First-principles data

When an oxygen-site vacancy in rhombohedral Ca4NiO6 in R-3c is calculated with r²SCAN with HSE06 band edges, the E_ZPL (hole capture, initial charge 0) is 1.80 eV, the reorganization energy for hole capture by the q = 0 defect is 0.85 eV, the avg. phonon energy (h⁺ capture at q = 0) is 33 meV, the lower limit of the Huang-Rhys parameter for hole capture at q = 0 is 25.5, the ΔEb (classical, nonradiative hole capture, q = 0) is 0.27 eV and the vertical emission energy for radiative hole capture by the 0 state is 0.95 eV.